* matlockite-type BaFI (space group P4/nmm), (100) surface, 9.2 Å film: HSE06@PBE calculated smallest direct gap 4.587 eV
* fergusonite yttrium niobate, (110) surface, 4.8 Å film: HSE06@PBE ionization potential 7.38 eV
* Ga2AlAs3 (space group Imm2, No. 44), (100) surface, 10.2 Å film: PBE calculated smallest direct gap 1.211 eV
* Al2SeS (space group P63mc), sheet, 3 layers: PBEsol+D3(BJ) (remark: doubtful) ionization potential 5.71 eV
* SiC3 (space group R3m, No. 160), (11-20) surface, 7.1 Å film: PBE+rVV10L (remark: doubtful: it includes the strain energy of another functional's geometry) surface energy 2.37 J/m²
* Sb4S3SeTe2, neutral point defect V_Te (6-fold site) in a sheet, 20-atom cell: HSEsol (remark: doubtful) largest spin moment on one atom 0.079 μB
* AgCuSn (space group I4/mmm, No. 139), (100) surface, 6.2 Å film: PBEsol calculated band gap 0.00 eV
* chalcopyrite MgSnAs2 (space group I-42d), (110) surface, 10.8 Å film: HSE06@PBE ionization potential 5.53 eV
* Li2TaNbO6 (space group R3, No. 146), neutral point defect V_Li (site 2 of 2), 40-atom cell: PBEsol calculated widest gap near the Fermi level 3.363 eV, calculated gap between filled and empty levels 0.000 eV
* LiCoPO4 (lithium cobalt phosphate) (space group I-4, No. 82), (100) surface, 11.9 Å film: PBEsol mean distance to the nearest neighbour 1.651 Å, distance between the film's outermost nuclei 11.22 Å, shortest distance between two atoms 1.534 Å
* germanium disulfide-II, (110) surface, 5.9 Å film: HSE06 calculated band gap 3.06 eV [expt.: bulk GeS2 (amorphous): optical gap = 3.15 eV]
* ordered Al0.75In0.25N (space group Cm, No. 8): PBEsol energy of formation -1.07 eV per atom